| formula | case | method | remark | result |
|---|---|---|---|---|
| initially clean α-Al2O3(1-102) surface with 0.8 O atoms per nm² each replaced by 2 Br | 1.22 nm² cell | r2SCAN+rVV10 | from a provisional projection | avg. ICOHP (Al–O back bonds, intact), before modification, surface Al binding 1 added Br -4.84 eV; average Al-O back-bond ICOHP after surface modification (unbroken bonds, surface Al with 1 added Br) -4.59 eV |
| a rearranged form of amorphous SiO2 with free OH, after adsorbing 5.5 HCl per nm² | 1.45 nm² cell | r2SCAN+rVV10 | a rebuilt layer, which a real surface needn't reach; from a provisional projection; one patch of a glass that a learned potential made | avg. ICOHP (Si–O back bonds, intact), before modification, surface Si binding 1 added Cl -8.80 eV; average Si-O back-bond ICOHP after surface modification (unbroken bonds, surface Si with 1 added Cl) -8.74 eV |
| initially adsorbate-free hexagonal La2O3(0001) bearing 11.6 adsorbed HCl per nm² | 1.20 nm² cell | r2SCAN+rVV10 | a rebuilt layer, which a real surface needn't reach; from a provisional projection | avg. ICOHP (La–O back bonds, intact), before modification, surface La binding 2 added Cl -3.48 eV; average La-O back-bond ICOHP after surface modification (unbroken bonds, surface La with 2 added Cl) -3.90 eV |
| rearranged bare β-Ga2O3(010) after HCl adsorption to a coverage of 15.3 nm⁻² | 1.37 nm² cell | r2SCAN+rVV10 | a rebuilt layer, which a real surface needn't reach; from a provisional projection | avg. ICOHP (Ga–O back bonds, intact), before modification, surface Ga binding 1 added Cl -5.10 eV |
| W(110), with half a layer of O in threefold hollows (2×1), after adsorbing 21.2 F per nm² | 1.13 nm² cell | r2SCAN+rVV10 | a rebuilt layer, which a real surface needn't reach; from a provisional projection | average ICOHP of uncleaved tungsten–oxygen back bonds before the surface is modified (raised surface W with 5 added F attached) -4.25 eV; mean ICOHP of unbroken W–O backbonds after surface modification (lifted surface W bound to 5 added F) -6.82 eV |
| initially clean α-MoO3(010) surface after adsorption of 10.8 HCl molecules per nm² | 1.29 nm² cell | r2SCAN+rVV10 | a rebuilt layer, which a real surface needn't reach; from a provisional projection; the slab may be too thin | avg. ICOHP (Mo–O back bonds, intact), before modification, surface Mo binding 1 added Cl -5.58 eV; average Mo-O back-bond ICOHP after surface modification (unbroken bonds, surface Mo with 1 added Cl) -6.75 eV |
| anatase TiO2(001) with 7.0 HBr per nm² adsorbed on the clean surface | 1.28 nm² cell | r2SCAN+rVV10 | a rebuilt layer, which a real surface needn't reach; from a provisional projection; the starting surface has a lower form | avg. ICOHP (Ti–O back bonds, intact), before modification, surface Ti binding 1 added Br -4.40 eV; average Ti-O back-bond ICOHP after surface modification (unbroken bonds, surface Ti with 1 added Br) -4.67 eV |
| initially clean SrO-terminated tetragonal SrTiO3(001) slab with 0.8 HBr per square nanometre adsorbed | 1.21 nm² cell | r2SCAN+rVV10 | from a provisional projection | avg. ICOHP (Sr–O back bonds, intact), before modification, surface Sr binding 1 added Br -0.62 eV; average Sr-O back-bond ICOHP after surface modification (unbroken bonds, surface Sr with 1 added Br) -0.63 eV |